Simulation summary

Compound  Symmetry  Method  Shear modulus [GPa]  Young's modulus [GPa]
trigonal Sr3Nb6Cl2F18  P-3m1, No. 164  DFT (r2SCAN)  15  39
V7S8  P3121  DFT (r2SCAN)  63  155